formula & space group & case & functional & remark & result \\
\hline
Mg6S5Se & P3m1 & -2% biaxial strain in the (10-10) plane & DFT (LDA) & - & direction-averaged hole mass mh (harmonic mean) 0.644 m0 \\
orthorhombic ZnGePAs & I212121, #24 & - & DFT-PBE & - & direction-averaged hole mass mh (harmonic mean) 0.101 m0 \\
Zn7S5Se2 & I-4m2 & +3.38% shear strain between [001] and [100] & DFT-PBEsol & - & direction-averaged hole mass mh (harmonic mean) 0.358 m0; elastic strain energy 3.241 meV/atom; shear stress σs 1.525 GPa \\
V2O5 & C2/m & on the lattice of Nb2O5 & DFT-PBEsol & - & direction-averaged hole mass mh (harmonic mean) 2.034 m0 \\
tetragonal RbCuMnS2 & I-4m2, #119 & - & DFT-PBEsol & - & direction-averaged hole mass mh (harmonic mean) 1.118 m0; highest spin magnetic moment among all atomic sites 3.607 μ_B \\
rhombohedral HfSiO4 & R-3m, #166 & - & DFT-PBEsol & - & direction-averaged hole mass mh (harmonic mean) 0.930 m0 \\
alpha-quartz SiO2 & P3221, #154 & - & DFT-PBEsol & doubtful & direction-averaged hole mass mh (harmonic mean) 3.267 m0 \\
tetragonal GeSi11 & P-4m2, #115 & +1.2% biaxial strain in the (001) plane & DFT (LDA) & doubtful: the gap is so narrow that the bands may be inverted & direction-averaged hole mass mh (harmonic mean) 0.212 m0 \\
trigonal ScGe2SbTe5 & P3m1, #156 & - & revTPSS & - & direction-averaged hole mass mh (harmonic mean) 0.131 m0 \\
SnSe2 & - & atomically thin sheet & optB88-vdW & - & direction-averaged hole mass mh (harmonic mean) 0.375 m0 \\
SrCaHf2O6 & I-42m & - & optB88-vdW & doubtful & direction-averaged hole mass mh (harmonic mean) 0.874 m0 \\
Cd2ZnF6 & Immm & - & GLLB-SC & doubtful & direction-averaged hole mass mh (harmonic mean) 2.291 m0 \\